Ca2MgO3 [Immm], S substituting for O (site 2 of 2), 1 in 15
functional: GGA-PBEsol
ΔE$_{sub}$: 3.17 eV

KNaZnO$_{2}$ (001) surface [C2/c, monoclinic], t$_{film}$ = 4.4 Å
functional: DFT-LDA
calculated E$_{gap}$: 1.77 eV

Y$_{6}$Pt$_{13}$Ga$_{4}$ [Im$\bar{3}$m, cubic], Ag$_{Pt}$ (6-fold site), 1 in every 26 substituted
functional: r²SCAN+SOC
remark: doubtful: it includes the strain energy of another functional's geometry
ΔE$_{sub}$: 2.50 eV

Cs$_{2}$LiFeCl$_{6}$, slab cut parallel to the (110) plane, thickness ≈ 14 Å
functional: r2SCAN meta-GGA
remark: not the ground state
ionization potential: 6.84 eV

BaTeS$_{2}$ [P4mm, tetragonal]
functional: GGA-PBEsol
density of states N(E) averaged over approximately E$_{F}$ ± 0.4 eV: 0.190 states/eV per atom

Hf$_{4}$ZrS$_{5}$Se$_{5}$ [Cm, monoclinic], P$_{Se}$ (site 5 of 5), 1 in every 10 substituted
functional: TM
remark: doubtful: it includes the strain energy of another functional's geometry
ΔE$_{sub}$: 2.18 eV

CoPd$_{2}$Ni$_{5}$ (001) surface [Immm, orthorhombic], t$_{film}$ = 22.5 Å
functional: r2SCAN meta-GGA
density of states N(E) averaged over approximately E$_{F}$ ± 0.2 eV: 1.006 states/eV per atom
near-E$_{F}$ spin polarization: -72.45 %
largest on-site spin moment: 2.054 μ_B

chalcopyrite magnesium silicon arsenide, Mo$_{Mg}$, 1 in every 10 substituted
functional: GGA-PBEsol
calculated energy separation between the highest filled and lowest empty states: 0.429 eV

Y4Pd3Ge [Pmm2], neutral Y vacancy (next to 1 Ge and 6 Pd), 32-atom cell, from the pure elements
functional: MACE-MPA-0 (machine-learned potential)
formation energy: 2.97 eV

KAuS$_{3}$ (001) surface [C2/c, monoclinic], t$_{film}$ = 13.8 Å
functional: r²SCAN+D3(BJ)-ATM
ionization potential: 5.09 eV

glaserite-type Rb$_{3}$NaRu$_{2}$O$_{8}$, neutral Rb$_{i}$, simulation box of 28 atoms
functional: TASK
net spin magnetic moment per cell: 7 μ_B
largest on-site spin moment: 1.116 μ_B

Ba5In2Sn [Fmmm], Si substituting for Sn, 1 in 4
functional: GGA-PBEsol
ΔE$_{sub}$: 1.02 eV